At the BEEF-vdW level, a Ti_{Sc} center in NiAs-type ScTe (1 of 18 replaced) shows a substitutional energy of 1.2 eV.

According to PBEsol, S substituting for P (site 5 of 8) in In7GaP8 [Cm] (1 in 16) has a substitutional energy of 0.0 eV.

At the MACE-MPA-0 (machine-learned potential) level, La substituting for Yb (site 1 of 3) in Yb7Au3 [P63mc] (1 in 28) shows a substitutional energy of 0.3 eV.

At the MACE-MPA-0 (machine-learned potential) level, an In_{Ga} center (9-fold site) in Mn-Ga compound MnGa5 [I4/mcm] (1 of 20 replaced) shows a substitutional energy of 0.4 eV.

At the r2SCAN+rVV10 level, a Co_{Hg} center in montroydite (HgO) [Pnma] (1 of 16 replaced) shows a substitutional energy of -0.6 eV.

At the r2SCAN+rVV10 level, a Pt_{Ni} center (next to 11 Ni and 1 P) in nickel phosphide Ni8P [I4/mmm] (1 of 24 replaced) (remark: doubtful: it includes the strain energy of another functional's geometry) shows a substitutional energy of -0.1 eV.

At the HSE06 level, a Zr_{Co} center in Heusler Co2FeSi (1 of 16 replaced) shows a substitutional energy of 3.3 eV.

According to PBEsol, a Sb_{S} center in sodium cobalt sulfide Na2CoS2 [Ibam] (1 of 12 replaced) has a substitutional energy of 1.7 eV.

According to HSE06, a Mn_{Cu} center in Ag-Cu compound Ag5Cu [P-3m1] (1 of 4 replaced) (remark: doubtful) has a substitutional energy of -0.4 eV.

According to HSE06, a Pd_{Ir} center (site 4 of 4) in V-Ir-Ni compound VIr8Ni2 [P-1] (1 of 24 replaced) (remark: doubtful: it includes the strain energy of another functional's geometry) has a substitutional energy of 0.5 eV.

At the r²SCAN level, an Au_{Pd} center in Y-Pt-Pd compound YPt5Pd2 [Pbam] (1 of 8 replaced) shows a substitutional energy of 0.2 eV.

According to PET-OMAD-S+D3(BJ) (machine-learned potential), Al substituting for In in Cu2InGaTe4 [I-42m] (1 in 4) has a substitutional energy of -0.2 eV.